Computed values

| formula | system | functional | result |
|---|---|---|---|
| isolated neutral Zn–Tc diatomic system | spin treatment: unrestricted, state: lowest found | scalar-relativistic r2SCAN | ⟨S²⟩ at 2.2 Å 8.82; ⟨S²⟩ at 2.4 Å 8.83 |
| isolated neutral Ag–Hf diatomic system | spin treatment: unrestricted, state: lowest found | scalar-relativistic r2SCAN | ⟨S²⟩ at 0.4 Å 3.76; ⟨S²⟩ at 0.45 Å 8.76; ⟨S²⟩ at 0.5 Å 8.76; ⟨S²⟩ at 0.6 Å 8.75; ⟨S²⟩ at 0.7 Å 8.75; ⟨S²⟩ at 0.8 Å 3.79 |
| isolated neutral Cr–La diatomic system | spin treatment: unrestricted, state: lowest found | scalar-relativistic r2SCAN | ⟨S²⟩ at 1.3 Å 0.75; ⟨S²⟩ at 1.4 Å 0.75; ⟨S²⟩ at 1.5 Å 0.75; ⟨S²⟩ at 1.6 Å 0.76; ⟨S²⟩ at 1.8 Å 3.82; ⟨S²⟩ at 2 Å 4.08 |
| isolated neutral Li–Y diatomic system | spin treatment: unrestricted, state: lowest found | scalar-relativistic r2SCAN | ⟨S²⟩ at 2.4 Å 2.29 |
| isolated neutral Be–In diatomic system | spin treatment: unrestricted, state: lowest found | scalar-relativistic r2SCAN | ⟨S²⟩ at 0.9 Å 3.75; ⟨S²⟩ at 1 Å 3.75; ⟨S²⟩ at 1.1 Å 3.75; ⟨S²⟩ at 1.2 Å 3.75; ⟨S²⟩ at 1.3 Å 3.76; ⟨S²⟩ at 1.4 Å 3.76 |
| isolated neutral Sc–Au diatomic system | spin treatment: unrestricted, state: lowest found | scalar-relativistic r2SCAN | ⟨S²⟩ at 1.3 Å 2.01; ⟨S²⟩ at 1.4 Å 2.01; ⟨S²⟩ at 1.5 Å 2.01; ⟨S²⟩ at 1.6 Å 2.01; ⟨S²⟩ at 1.8 Å 2.00; ⟨S²⟩ at 2 Å 2.00 |
| isolated neutral P–Sc diatomic system | spin treatment: unrestricted, state: lowest found | scalar-relativistic r2SCAN | ⟨S²⟩ at 1.6 Å 0.50; ⟨S²⟩ at 1.8 Å 0.00; ⟨S²⟩ at 2 Å 0.00 |
| an isolated pair of neutral P and Xe atoms | lowest electronic state found, spin-unrestricted | scalar-relativistic r2SCAN | ⟨S²⟩ at 0.25 Å 0.77; ⟨S²⟩ at 0.3 Å 3.75; ⟨S²⟩ at 0.35 Å 3.75; ⟨S²⟩ at 0.4 Å 0.76; ⟨S²⟩ at 0.45 Å 0.77; ⟨S²⟩ at 0.5 Å 3.76 |
| an isolated pair of neutral Rb and Sr atoms | lowest electronic state found, spin-unrestricted | scalar-relativistic r2SCAN | ⟨S²⟩ at 0.3 Å 0.75; ⟨S²⟩ at 0.35 Å 0.75; ⟨S²⟩ at 0.4 Å 0.75; ⟨S²⟩ at 0.45 Å 0.75; ⟨S²⟩ at 0.5 Å 0.75; ⟨S²⟩ at 0.6 Å 0.75 |
| an isolated pair of neutral Zr and Cs atoms | lowest electronic state found, spin-unrestricted | scalar-relativistic r2SCAN | ⟨S²⟩ at 0.35 Å 0.76; ⟨S²⟩ at 0.4 Å 0.76; ⟨S²⟩ at 0.45 Å 0.75; ⟨S²⟩ at 0.5 Å 8.76; ⟨S²⟩ at 0.6 Å 0.76; ⟨S²⟩ at 0.7 Å 0.77 |
| isolated neutral Cd–La diatomic system | spin treatment: unrestricted, state: lowest found | scalar-relativistic r2SCAN | ⟨S²⟩ at 0.8 Å 3.76; ⟨S²⟩ at 0.9 Å 3.76; ⟨S²⟩ at 1 Å 1.77; ⟨S²⟩ at 1.1 Å 0.76; ⟨S²⟩ at 1.2 Å 0.76; ⟨S²⟩ at 1.3 Å 0.76 |
| an isolated pair of neutral Nb and Mo atoms | lowest electronic state found, spin-unrestricted | scalar-relativistic r2SCAN | ⟨S²⟩ at 0.3 Å 0.76; ⟨S²⟩ at 0.35 Å 0.76; ⟨S²⟩ at 0.4 Å 1.75; ⟨S²⟩ at 0.45 Å 1.44; ⟨S²⟩ at 0.5 Å 0.77; ⟨S²⟩ at 0.6 Å 0.77 |
| isolated neutral F–Ga diatomic system | spin treatment: unrestricted, state: lowest found | scalar-relativistic r2SCAN | ⟨S²⟩ at 0.45 Å 0.00; ⟨S²⟩ at 0.5 Å 0.00; ⟨S²⟩ at 0.6 Å 2.01; ⟨S²⟩ at 0.7 Å 2.01; ⟨S²⟩ at 0.8 Å 2.00; ⟨S²⟩ at 0.9 Å 0.00 |
| isolated neutral Rh–Sb diatomic system | spin treatment: unrestricted, state: lowest found | scalar-relativistic r2SCAN | ⟨S²⟩ at 0.8 Å 2.01; ⟨S²⟩ at 0.9 Å 2.01; ⟨S²⟩ at 1 Å 2.01; ⟨S²⟩ at 1.1 Å 2.01; ⟨S²⟩ at 1.2 Å 2.05; ⟨S²⟩ at 1.3 Å 2.07 |
| isolated neutral O–Te diatomic system | spin treatment: unrestricted, state: lowest found | scalar-relativistic r2SCAN | ⟨S²⟩ at 0.5 Å 2.01; ⟨S²⟩ at 0.6 Å 0.00; ⟨S²⟩ at 0.7 Å 0.00; ⟨S²⟩ at 0.8 Å 0.00; ⟨S²⟩ at 0.9 Å 2.01; ⟨S²⟩ at 1 Å 2.01 |
| isolated neutral Ne–Sc diatomic system | spin treatment: unrestricted, state: lowest found | scalar-relativistic r2SCAN | ⟨S²⟩ at 2.6 Å 1.23; ⟨S²⟩ at 2.8 Å 1.23; ⟨S²⟩ at 3 Å 1.22; ⟨S²⟩ at 3.25 Å 1.22 |